We ran PBE on a neutral P-on-As antisite in Al6P5As (P-4m2) (48-atom cell, from the pure elements) (remark: doubtful: it includes the strain energy of another functional's geometry) and found that its formation energy E_f is -0.38 eV.
We ran LDA on neutral scandium on the indium site in rhombohedral In2 N5 Sc3 (R-3m, #166) (30-atom supercell, elemental reference states) (remark: doubtful: it includes the strain energy of another functional's geometry) and found that its formation energy E_f is -4.66 eV.
When a neutral Ga-on-Sb antisite in InGa3Sb4 (P-43m) (32-atom cell, from the pure elements) is calculated with PBE+D3(BJ) (remark: doubtful: it includes the strain energy of another functional's geometry), the formation energy E_f is 0.82 eV.
We ran PBE on a neutral germanium vacancy (next to 4 Ge) in orthorhombic Ge3 Si1 (Imm2, #44) (32-atom supercell, Ge-rich conditions) (remark: doubtful: it includes the strain energy of another functional's geometry) and found that its formation energy E_f is 1.64 eV.
We ran PBEsol on a neutral oxygen vacancy in tetragonal O2 Ru1 (P4_2/mnm, #136) (24-atom supercell, Ru-rich conditions) and found that its formation energy E_f is 2.22 eV.
We ran PBEsol on a neutral O vacancy (site 3 of 6) in K3TaNb2O9 (P4mm) (30-atom cell, from the pure elements) and found that its formation energy E_f is 5.93 eV.
When a neutral Sn vacancy in Sc3SnC (Pm-3m) (35-atom cell, from the pure elements) is calculated with PBEsol, the formation energy E_f is 4.88 eV.
We ran r2SCAN on a neutral Sn-on-Ge antisite in GeSi3C3Sn (P3m1) (32-atom cell, from the pure elements) (remark: doubtful) and found that its formation energy E_f is 1.97 eV.
We ran LDA on a neutral Ca interstitial in CaBe2Ge2 (P4/nmm) (30-atom cell, from the pure elements) (remark: doubtful: it includes the strain energy of another functional's geometry) and found that its formation energy E_f is 3.01 eV.
We ran PBE on a neutral titanium vacancy in rutile TiO2 (P4_2/mnm, #136) (24-atom supercell, O-rich conditions) and found that its formation energy E_f is 5.30 eV.
We ran MACE-MPA-0 (machine-learned potential) on a neutral native cesium interstitial in orthorhombic Ag2 Cs1 I3 (Cmcm, #63) (24-atom supercell, elemental reference states) and found that its formation energy E_f is -1.44 eV.
When a neutral nitrogen vacancy (site 2 of 2) in hexagonal C2 N3 Nb5 (P-6m2, #187) (40-atom supercell, elemental reference states) is calculated with r2SCAN (remark: doubtful: it includes the strain energy of another functional's geometry), the formation energy E_f is 4.44 eV.